First-principles data

Q: What does PBE give for GaInAs2 in P3m1?
A: The mass density is 5.198 g/cm3, the mean nearest-neighbor separation is 2.556 Å, the cell parameter a is 4.211 Å, the lattice parameter c is 13.92 Å and the average nearest-neighbor distance at the 4-coordinate As site is 2.590 Å.

Q: What does PBEsol+D3(BJ) give for In5P3As2 in R3m?
A: The mean atomic volume is 26 Å³/atom.

Task: estimate the PBE+D3(BJ) result for Sn5S7Se3 in P3m1 (P3m1 order with 10% unlike pairs).
Answer: calculated smallest valence-to-conduction band gap at the same k-point 0.970 eV

Q: What does PBEsol give for ZnMg3S3Se in Pmm2 (-2% biaxial strain in the (001) plane)?
A: The E(ε) − E(0) is 3.324 meV per atom and the direction-averaged in-plane stress σ_ip (positive for tension) is -1.180 GPa.

Q: What does PET-MAD-S 1.6 (machine-learned potential) give for HfZr2SnS8 in I-4 (at 1 GPa)?
A: The mean atomic volume is 21 Å³/atom.

Q: What does PBE give for AlGaSb2 in P-4m2?
A: The mean atomic volume is 30 Å³/atom.

Task: estimate the PBEsol result for AgPt in P63/mmc.
Answer: calculated band gap 0.0 eV

Q: What does r2SCAN+rVV10 give for Al2Ga2AsSb3 in Pm (remark: doubtful: it includes the strain energy of another functional's geometry)?
A: The formation energy is -0.3 eV/atom.

Q: What does PBEsol give for PtNiGe2 in P21/c?
A: The cell parameter a is 7.104 Å, the lattice parameter b is 5.934 Å, the lattice parameter c is 5.554 Å, the mass density is 11.32 g/cm3, the mean nearest-neighbor separation is 2.386 Å and the β (conventional cell) is 90.06 °.

Task: estimate the PBE result for Al4AsSb3 in R3m.
Answer: calculated smallest valence-to-conduction band gap at the same k-point 0.406 eV

Q: What does vdW-DF-cx give for Hf3CN2 in Cmcm (remark: doubtful: it includes the strain energy of another functional's geometry)?
A: The total-energy difference E − E(ordered I4/mmm) is -5.111 meV per atom.

Q: What does LDA give for Ag2CoSn in Fm-3m?
A: The magnetic moment is 0.3 μB per atom.

Task: estimate the PET-MAD-S 1.6 (machine-learned potential) result for InZn2AgSe4 in Pm.
Answer: mean atomic volume 25 Å³/atom

Q: What does PBEsol give for strontium boride in Pm-3m (-1.6% uniaxial strain along [110])?
A: The mass density is 3.505 g/cm3, the mean nearest-neighbor separation is 1.878 Å, the shortest bond length from B to its first coordination sphere is 1.684 Å, the first-shell B bond distance (max.) is 1.757 Å and the mean ε_trans is 0.431 %.
Experiment gives unstrained SrB6 (cubic, Pm-3m) a density of 3.44 g/cm³ (theoretical density).

Q: What does PBE give for Mn2Nb2TaSc in Imm2 (at 10 GPa)?
A: The DOS within ~0.2 eV of E_F is 0.696 states/eV per atom.

Task: estimate the SevenNet-0 (machine-learned potential) result for Cd2SSe in P4/mmm (remark: without LO-TO splitting).
Answer: top zone-centre optical mode 167 1/cm